Simulation summary

CrIn₁₆GdAs₆Se₃₆ in P1, no. 1 | r²SCAN+rVV10 (remark: the magnetic order is undecided) | largest atomic magnetic moment: 6.98 μB | volume magnetization μ_0M: 0.07 T | ferromagnetic stabilization energy relative to the lowest competing magnetic order: 0.0 meV per magnetic atom
W₁₂In₁₁CuO₄₈ in C2/m, no. 12 | r²SCAN+U (remark: the magnetic order is undecided) | largest atomic magnetic moment: 0.63 μB | volume magnetization μ_0M: 0.13 T
NiSrSi₄O₁₀ in P4/ncc, no. 130 | HSE06 | largest atomic magnetic moment: 1.70 μB | volume magnetization μ_0M: 0.11 T
Gd16MnSi7O40 in P1 | r²SCAN (remark: the magnetic order is undecided) | largest atomic magnetic moment: 6.88 μB | volume magnetization μ_0M: 0.04 T | ferromagnetic stabilization energy relative to the lowest competing magnetic order: -2 meV per magnetic atom